Computed values

Task: estimate the DFT-PBEsol result for C$_{3}$Ge$_{4}$Si$_{3}$ in R3m, no. 160 (at 1.5 GPa).
Answer: average DOS within approximately ±0.2 eV of the Fermi level 0.266 states/eV per atom

Task: estimate the DFT (LDA) result for ordered TiS$_{0.5}$Se$_{1.5}$ in P3m1, no. 156.
Answer: average DOS within approximately ±0.2 eV of the Fermi level 0.305 states/eV per atom